Computed values

crystal & space group & system & functional & result \\
\hline
orthorhombic Fe4Pt3Ni5 & Amm2 & - & r²SCAN+rVV10 & mean density of states in a window of roughly ±0.4 eV centred on EF 0.704 states/eV per atom; spin polarization around the Fermi energy -62.65 %; max. atomic spin moment ms 3.292 μB \\
hexagonal Hf3Pd2Al3 & P-62m & - & DFT (r2SCAN) & mean atomic volume 18.3 Å³ per atom \\
orthorhombic SrCu2O3 & Cmmm & point defect Cd_Sr, 1 in 6 & DFT (r2SCAN) & mean density of states in a window of roughly ±0.4 eV centred on EF 0.305 states/eV per atom \\
tetragonal CaZn11 & I41/amd & - & HISS & mean density of states in a window of roughly ±0.4 eV centred on EF 0.163 states/eV per atom \\
rhombohedral In5Sn & R32 & neutral point defect Vac_In (next to 9 In and 3 Sn), 24-atom cell, Sn-rich & DFT (r2SCAN) & ΔEf 0.27 eV \\
BiGaO3 & Pcca & As substituting for Bi, 1 in 8 & hybrid DFT (HSE06) & computed largest energy gap near the Fermi level 3.120 eV; computed highest occupied to lowest unoccupied eigenvalue gap 3.120 eV \\
tetragonal Co2Ni & I41/amd & - & PBEsol+DMFT & maximum long-time d-shell magnetic moment in the paramagnetic phase 0.920 μB; instantaneous d-shell moment (maximum over sites) 1.647 μB; quasiparticle mass enhancement 2.413 \\
orthorhombic Ta4Cr7Mo & Cmm2 & close pair & MS2 & mean density of states in a window of roughly ±0.4 eV centred on EF 0.957 states/eV per atom \\